aqueous [Hf(C3H4O3)(OH)2(H2O)3], pentagonal bipyramidal, singlet, ligand bound by 1 alcohol O and 1 carboxyl O; ligand, in any protonation state: L-lactate
functional: B3LYP-D4/C-PCM with 12 explicit outer waters
mean bond length from Hf to the ligand's alcohol O: 2.102 Å
mean bond length from Hf to the ligand's carboxyl O: 2.205 Å
mean bond length from Hf to hydroxide: 2.109 Å
mean bond length from Hf to water: 2.241 Å
number of hydrogen bonds donated to the outer waters: 8
number of hydrogen bonds accepted from the outer waters: 8